Computed values

Within RPBE on r2SCAN geometries, Ti-site Bi in amorphous TiB2 (mean value over the sites sampled) (remark: not checked against measurements; a learned potential made the glass; other atoms move most in some hops; sites were chosen for an easy hop of the host's atom) is found to have a barrier to hop into a neighbouring Ti vacancy of 1.48 eV. Within r2SCAN, Ti-site Zn in amorphous TiSi (mean value over the sites sampled) (remark: not checked against measurements; a learned potential made the glass; some hops end in hardly any well; only 2 sites gave a value; sites were chosen for an easy hop of the host's atom) is found to have a barrier to hop into a neighbouring Ti vacancy of 0.18 eV.